According to GGA-PBEsol, zinc aluminum hafnium nitride (ZnAl4HfN6) [Cm, #8] has an a-axis length of 5.585 Å, a b lattice parameter of 9.679 Å, a c-axis length of 5.039 Å, a ρ of 5.314 g/cc, an average nearest-neighbor distance of 1.910 Å and an avg. distance from Zn to its 4 NNs of 2.068 Å.

According to r²SCAN, Cd on the Li site in Li2SiO3 [Cmc21, #36] (1 in 12) has an a-axis length of 9.509 Å, a b lattice parameter of 5.486 Å, a c-axis length of 4.740 Å, an average bond length at the dopant site (4 nearest neighbors) of 2.355 Å and a ΔV/V (per-atom volumes) of 5.669 %.

According to PBE+D3(BJ), molybdenum selenide (MoSe2) [P63/mmc, #194] (under -2% of biaxial strain in the (0001) plane) has an a-axis length of 3.213 Å and a c-axis length of 12.82 Å. Experiment gives unstrained MoSe2 (2H, P63/mmc) a = 3.288, c = 12.92 Å.

According to GGA-PBEsol, ordered Ga0.8Al0.2Sb [Cm, #8] has an a-axis length of 7.499 Å, a b lattice parameter of 4.333 Å and a c-axis length of 17.83 Å.

According to GGA-PBE, Ga on the Au site in Zr-Au compound Zr2Au [I4/mmm, #139] (1 in 9) has an a-axis length of 3.308 Å, a c-axis length of 11.66 Å, an average bond length at the dopant site (12 nearest neighbors) of 3.078 Å and a ΔV/V (per-atom volumes) of -0.117 %.

According to rev-vdW-DF2, Al on the Ge site in GeSb2Te4 [R3m, #160] (1 in 4) has an a-axis length of 4.267 Å, a c-axis length of 41.21 Å, an average bond length at the dopant site (3 nearest neighbors) of 2.784 Å and a ΔV/V (per-atom volumes) of -0.679 %.

According to GGA-PBE, GeSi3O8 [P2/m] has an a-axis length of 4.291 Å, a b lattice parameter of 2.747 Å, a c-axis length of 8.607 Å, a ρ of 4.663 g/cc, an average nearest-neighbor distance of 1.803 Å and an avg. distance from Ge to its 6 NNs of 1.888 Å.

According to r²SCAN, SnGeO4 [Pmmm] has an a-axis length of 3.050 Å, a b lattice parameter of 6.499 Å, a c-axis length of 6.545 Å, a ρ of 6.536 g/cc, an average nearest-neighbor distance of 1.947 Å and an avg. distance from Ge to its 6 NNs of 1.953 Å.

According to GGA-PBE, CoNi3Si8 [Pm-3m] has an a-axis length of 5.406 Å.

According to PBE+D3(BJ), calcium magnesium iodide (CaMg2I6) [C2/m, #12] has an a-axis length of 15.55 Å, a b lattice parameter of 4.215 Å, a c-axis length of 10.07 Å, a ρ of 4.425 g/cc, an average nearest-neighbor distance of 2.939 Å and a conventional unit-cell parameter β of 104.8 deg.

According to GGA-PBEsol, Ge on the Si site in titanium silicide (TiSi) [Cmmm, #65] (under +1.2% of biaxial strain in the (100) plane, 12.5% Ge) has an a-axis length of 3.595 Å, a b lattice parameter of 4.176 Å, a c-axis length of 3.831 Å, an average bond length at the dopant site (12 nearest neighbors) of 2.760 Å and a ΔV/V (per-atom volumes) of 0.667 %.

According to GGA-PBE, the Ce-Ir compound CeIr2 [Fd-3m, #227] has an a-axis length of 7.622 Å. In experiments on CeIr2 (Fd-3m), a = 7.571 Å (C15 Cu2Mg type).